First-principles data

MoSe2, 2D sheet by DFT-PBEsol → CBM depth below vacuum 3.76 eV
GeSb2S4, 2D sheet by MS2 (remark: doubtful) → CBM depth below vacuum 5.85 eV
InGa5Te5Se, 2D sheet, strained +0.75% along both in-plane axes by HSE06@PBE (remark: doubtful) → CBM depth below vacuum 3.82 eV
GeSSe, 2D sheet, constrained to the HfSSe lattice by DFT-PBEsol (remark: doubtful) → CBM depth below vacuum 6.18 eV
SnSSe, 2D sheet by DFT-r2SCAN → CBM depth below vacuum 5.26 eV
Ge2S3Se, sheet, on the lattice of Sn2S3Se by HSE06@PBE (remark: doubtful) → CBM depth below vacuum 5.99 eV
InS, 2D sheet by PBE0@PBE → CBM depth below vacuum 3.82 eV
WCrO6, sheet by r2SCAN+rVV10 (remark: doubtful) → CBM depth below vacuum 8.14 eV